Task: estimate the HSEsol result for an orthorhombic SnSi2Ge3(010) slab (Imm2) (12.1 Å film with H-terminated surfaces).
Answer: electron affinity 3.4 eV

Q: What does r2SCAN+D3(BJ) give for a two-dimensional crystal of rhombohedral BiSbSeTe2 (R3m) (number of layers: 1) (remark: doubtful)?
A: The electron affinity is 4.2 eV.

As measured, Bi2Te3 (R-3m) has an electron affinity of 5.2 eV.
Q: What does PBE give for a two-dimensional crystal of rhombohedral Bi2Te3 (bismuth telluride) (R-3m) (3 ML)?
A: The electron affinity is 4.4 eV.

Task: estimate the r2SCAN result for a sheet of PbZnO2 (P4mm) (4 layers) (remark: doubtful).
Answer: electron affinity 4.2 eV